formula, space group, method, remark, formation energy [eV/atom], observed
SrAg2PtGe, I4mm, SG4, -, -0.34, -
tantalum trialuminide (TaAl3), Pm-3m, PBEsol, -, -0.15, TaAl3 (I4/mmm): formation enthalpy -26.1 kcal/mol (298 K)
Nb5W, Cmmm, PET-OMat-S (machine-learned potential), -, 0.00, -
V3Mo3Al2C4, P3m1, LDA, doubtful: it includes the strain energy of another functional's geometry, -0.33, -